Simulation summary

When the gas-phase protolysis Pt(CH3)2CpI + HI → Pt(CH3)CpI2 + CH4 is calculated with ωB97M-V//ωB97X-D3(BJ) (remark: this method missed its lab check on activation energies), the transition-state enthalpy at 298 K (relative to the separated reactants, singlet path, step 1 of 2) is 111.9 kJ/mol.